First-principles data

formula & case & method & remark & binding energy (positive if bound) relative to interstitial H 2.1 Å into the amorphous SiO2 (Fermi level at the VBM of 4H-SiC) [eV] & binding energy (positive if bound) relative to interstitial H 2.1 Å into the amorphous SiO2 (Fermi level at mid-gap of 4H-SiC) [eV] & binding energy (positive if bound) relative to interstitial H 2.1 Å into the amorphous SiO2 (Fermi level at the CBM of 4H-SiC) [eV] \\
\hline
O vacancy with added H near the interface of SiO2 on 4H-SiC(11-20) & in the amorphous SiO$_2$, 0.6 Å away from interface 1 & r2SCAN meta-GGA & one site in one model; the passivant doesn't stay bonded at the defect; not checked against measurements & 0.47 & -0.30 & 0.05 \\